formula  symmetry  theory  result
RbAu2P  Cmcm  r2SCAN+rVV10  Bader volume averaged over Rb sites 27.4 Å³; Bader volume averaged over Au sites 32.3 Å³; Bader volume averaged over P sites 20.9 Å³
monoclinic CaFe2Ge2  C2/m  r2SCAN meta-GGA  stiffness matrix element C11 165 GPa; stiffness matrix element C12 50.9 GPa; stiffness matrix element C13 46.6 GPa; stiffness matrix element C22 140 GPa; stiffness matrix element C23 50.1 GPa; stiffness matrix element C33 137 GPa